clean Ta(110) compared with amorphous SiO$_{2}$ with an OH density of 4.1 nm⁻², initial uptake of RuO4 with no inhibitor, precursor pressure of 10 Pa by transition-state theory on rev-vdW-DF2//r²SCAN+rVV10 (no better than guessing on published processes) (remark: this method missed its lab check on sticking probabilities; first steps on ideal surfaces, not a film's selectivity; one patch of a glass that a learned potential made; the limits are for a further step that takes 1 s or no time; the slab has a lower form; this approach missed its lab check on selectivity; uptake on Ta(110) may be too high) → lower limit of the common logarithm of the Ta(110)-to-SiO$_{2}$ uptake-rate ratio at 150 °C 12.2, lower limit of the common logarithm of the Ta(110)-to-SiO$_{2}$ uptake-rate ratio at 250 °C 10.7, lower limit of the common logarithm of the Ta(110)-to-SiO$_{2}$ uptake-rate ratio at 350 °C 9.6, upper end of the range of log10(rate on Ta(110) / rate on SiO$_{2}$) for uptake at 150 °C 24.7, upper end of the range of log10(rate on Ta(110) / rate on SiO$_{2}$) for uptake at 250 °C 23.1, upper end of the range of log10(rate on Ta(110) / rate on SiO$_{2}$) for uptake at 350 °C 21.9